Calculated properties

When the band of the antisymmetric C-H stretch of CH3 bonded to Ga (4 modes per cell) at the reacting site after the step Hf-O-H* + GaMe3 → Hf-O-GaMe2* + CH4 (earlier: HfCl4 binds at O-H and loses Cl as HCl, then H2O replaces the grafted group's Cl with OH, releasing HCl (three times)) on OH-terminated α-cristobalite SiO$_2$(101) with 4.9 single Si-OH groups per nm² (in-plane cell area of 1.6 nm²) is calculated with r2SCAN+rVV10 (remark: not checked against measurements; the product may have lower forms), the IR intensity per cell from the dynamic dipole normal to the surface is 11 km/mol.